Simulation summary

Crystal	System	Method	Remark	Relaxation contribution to the O 1s chemical shift with respect to the substrate peak [eV]
hydroxylated (0001) surface of wurtzite ZnO with 5.6 bridging OH groups per nm²	surface O atom (bonded to Zn, and to Zn of the adsorbate; accepting an H bond from O; 0.7 Å above the adsorbate-free surface's top heavy atom) beside the adsorbed product of the step O-ZnEt* + H2O2 → O-Zn(OEt)* + H2O (earlier: ZnEt2 binds at O-H and loses Et as C2H6), surface coverage 0.92 nm⁻²	r2SCAN ΔSCF on r2SCAN+rVV10 geometries	its lab check passed, but had no case like this; the slab has an unscreened polarization field; the product may have lower forms	0.03